First-principles data

Task: estimate the HSE06 hybrid DFT result for RbNdZnO3 (C2/m) (remark: 4f levels left out).
Answer: theoretical bandgap energy 4.11 eV

Task: estimate the HSE06 hybrid DFT result for OsRhSb₅Se (P1).
Answer: theoretical bandgap energy 0.31 eV

Q: What does HSE06 hybrid DFT give for chromium(VI) oxide (Pnma)?
A: The theoretical bandgap energy is 3.39 eV.
Experimentally, CrO3 (Ama2) has an optical gap of 2.0 eV.

Q: What does HSE06 hybrid DFT give for lithium metaaluminate (Fd3̄m)?
A: The theoretical bandgap energy is 8.34 eV.